Calculated properties

crystal  space group  case  method  remark  result
AlNi  Pm-3m, cubic  random distribution of Ni on the Al sublattice, concentration 6% on the aluminum sublattice, 2.8 per 100 sites overall, frozen ions, orientationally averaged  LDA + Kubo-Greenwood on PBEsol geometries  not checked against measurements  residual resistivity 10.0 μΩ cm; residual resistivity per defect concentration 3.5 μΩ cm per % of sites
Mo  Im-3m, cubic  random distribution of Si on the Mo sublattice, N_defects/N_sites = 12.0/100, static ions, directional average  r2SCAN + Kubo-Greenwood on PBEsol geometries  not checked against measurements  residual resistivity 92.4 μΩ cm; residual resistivity per defect concentration 7.7 μΩ cm per % of sites
AlRe2  I4/mmm, tetragonal  chemical (antisite) disorder, chemical long-range order -0.01 on a scale from 0 for random to 1 for ordered, stationary atoms, mean over directions  PBEsol + Kubo-Greenwood  not checked against measurements; a cell changed shape, which a film might not allow  residual resistivity 178 μΩ cm
YSi  Cmcm, orthorhombic  randomly distributed Y vacancies, concentration 12% on the yttrium sublattice, 6.2 per 100 sites overall, frozen ions, orientationally averaged  LDA + Kubo-Greenwood on PBEsol geometries  not checked against measurements  residual resistivity 160 μΩ cm; residual resistivity per defect concentration 26 μΩ cm per % of sites
Al3Li  Pm-3m  antisite disorder, long-range order parameter 0.00, where 1 is ordered and 0 random, atoms at rest, averaged over directions  LDA + Kubo-Greenwood on PBEsol geometries  not checked against measurements  residual resistivity 26.2 μΩ cm
Al3Ni2  P-3m1, trigonal  random distribution of Ni on the Al sublattice, concentration 10% on the aluminum sublattice, 6.0 per 100 sites overall, frozen ions, orientationally averaged  LDA + Kubo-Greenwood on PBEsol geometries  not checked against measurements  residual resistivity 51.6 μΩ cm; residual resistivity per defect concentration 8.6 μΩ cm per % of sites
NbSi2  P6222, hexagonal  random distribution of Nb on the Si sublattice, concentration 18% on the silicon sublattice, 12.2 per 100 sites overall, frozen ions, orientationally averaged  LDA + Kubo-Greenwood on PBEsol geometries  not checked against measurements  residual resistivity 192 μΩ cm; residual resistivity per defect concentration 16 μΩ cm per % of sites
NiSi2  Fm-3m, cubic  random distribution of B on the Si sublattice, concentration 4% on the silicon sublattice, 2.9 per 100 sites overall, frozen ions, orientationally averaged  r2SCAN + Kubo-Greenwood on PBEsol geometries  not checked against measurements; the extrapolation to zero broadening is over 20% unsure; may be somewhat high, as the method gives the perfect crystal a resistivity too  residual resistivity 4.4 μΩ cm; residual resistivity per defect concentration 1.5 μΩ cm per % of sites
amorphous PdAl  -  melt-quenched, atoms at rest  LDA + Kubo-Greenwood on PBEsol geometries  the same calculation in r2SCAN missed its lab check on glasses; a learned potential made the glass  residual resistivity 99.6 μΩ cm
Mo5Si3  I4/mcm, tetragonal  random distribution of Mo on the Si sublattice, concentration 17% on the silicon sublattice, 6.2 per 100 sites overall, frozen ions, orientationally averaged  LDA + Kubo-Greenwood on PBEsol geometries  not checked against measurements; may be somewhat high, as the method gives the perfect crystal a resistivity too  residual resistivity 117 μΩ cm; residual resistivity per defect concentration 19 μΩ cm per % of sites
Al  Fm-3m, cubic  random distribution of Si on the Al sublattice, N_defects/N_sites = 5.8/100, static ions, directional average  PBEsol + Kubo-Greenwood  not checked against measurements  residual resistivity 2.8 μΩ cm; residual resistivity per defect concentration 0.49 μΩ cm per % of sites
TiN  Fm-3m  randomly placed Cl atoms on N sites, 12.0 per 100 lattice sites, or 24% of the N sites, atoms at rest, averaged over directions  PBEsol + Kubo-Greenwood  not checked against measurements  residual resistivity 114 μΩ cm; residual resistivity per defect concentration 9.5 μΩ cm per % of sites
NiAl3  Pnma, orthorhombic  randomly distributed Ni vacancies, concentration 25% on the nickel sublattice, 6.2 per 100 sites overall, frozen ions, orientationally averaged  r2SCAN + Kubo-Greenwood on PBEsol geometries  not checked against measurements  residual resistivity 34.4 μΩ cm; residual resistivity per defect concentration 5.5 μΩ cm per % of sites
ZrAl3  I4/mmm, tetragonal  O atoms dispersed at random in the lattice interstices, Strukturbericht D023, 5.8 defects/100 lattice sites, directional average without thermal displacements  LDA + Kubo-Greenwood on PBEsol geometries  not checked against measurements  residual resistivity 140 μΩ cm; residual resistivity per defect concentration 24 μΩ cm per % of sites
TiSi  Pnma, orthorhombic  random distribution of Ti on the Si sublattice, concentration 12% on the silicon sublattice, 6.2 per 100 sites overall, frozen ions, orientationally averaged  LDA + Kubo-Greenwood on PBEsol geometries  not checked against measurements; may be somewhat high, as the method gives the perfect crystal a resistivity too; the host has few or slow carriers, so it may be off severalfold; run without spin, though such a defect may be magnetic  residual resistivity 169 μΩ cm; residual resistivity per defect concentration 27 μΩ cm per % of sites
WSi2  I4/mmm, tetragonal  random distribution of W on the Si sublattice, concentration 5% on the silicon sublattice, 3.2 per 100 sites overall, frozen ions, orientationally averaged  r2SCAN + Kubo-Greenwood on PBEsol geometries  not checked against measurements; the host has few or slow carriers, so it may be off severalfold; spin-orbit coupling, which is left out, would probably raise it  residual resistivity 296 μΩ cm; residual resistivity per defect concentration 93 μΩ cm per % of sites
Mo65O35 as a non-crystalline solid  -  rapidly cooled from the melt, vibrations excluded  LDA + Kubo-Greenwood on PBEsol geometries  the same calculation in r2SCAN missed its lab check on glasses; a learned potential made the glass  residual resistivity 206 μΩ cm
CoSi2  Fm-3m, cubic  H atoms dispersed at random in the lattice interstices, N_defects/N_sites = 2.9/100, static ions, directional average  PBEsol + Kubo-Greenwood  not checked against measurements; the extrapolation to zero broadening is over 20% unsure  residual resistivity 4.2 μΩ cm; residual resistivity per defect concentration 1.4 μΩ cm per % of sites
ZrN  Fm-3m, cubic  random distribution of C on the N sublattice, concentration 6% on the nitrogen sublattice, 2.9 per 100 sites overall, frozen ions, orientationally averaged  PBEsol + Kubo-Greenwood  not checked against measurements  residual resistivity 1.9 μΩ cm; residual resistivity per defect concentration 0.66 μΩ cm per % of sites
WC  P-6m2, hexagonal  random distribution of H on the C sublattice, concentration 24% on the carbon sublattice, 11.8 per 100 sites overall, frozen ions, orientationally averaged  r2SCAN + Kubo-Greenwood on PBEsol geometries  not checked against measurements; not fully relaxed  residual resistivity 164 μΩ cm; residual resistivity per defect concentration 14 μΩ cm per % of sites
amorphous HfSi2  -  melt-quenched, atoms at rest  LDA + Kubo-Greenwood on PBEsol geometries  the same calculation in r2SCAN missed its lab check on glasses; such Si-rich glasses come out far too low; a learned potential made the glass  residual resistivity 157 μΩ cm
ScAl3  Pm-3m, cubic  O atoms dispersed at random in the lattice interstices, N_defects/N_sites = 5.8/100, static ions, directional average  LDA + Kubo-Greenwood on PBEsol geometries  not checked against measurements  residual resistivity 85.5 μΩ cm; residual resistivity per defect concentration 15 μΩ cm per % of sites
Ti54Si36N10 as a non-crystalline solid  -  rapidly cooled from the melt, vibrations excluded  PBEsol + Kubo-Greenwood  the same calculation in r2SCAN missed its lab check on glasses; a learned potential made the glass  residual resistivity 207 μΩ cm
W5Si3  I4/mcm, tetragonal  random distribution of W on the Si sublattice, concentration 17% on the silicon sublattice, 6.2 per 100 sites overall, frozen ions, orientationally averaged  PBEsol + Kubo-Greenwood  not checked against measurements; spin-orbit coupling, which is left out, would probably raise it  residual resistivity 120 μΩ cm; residual resistivity per defect concentration 19 μΩ cm per % of sites